DFT results

Formula & Space group & Functional & Theoretical density [g/cm^3] & Crystal binding energy relative to isolated atoms [eV/atom] \\
\hline
lead tetrabromide (PbBr4) & C2/m, no. 12 & r²SCAN & 4.60 & 2.23 \\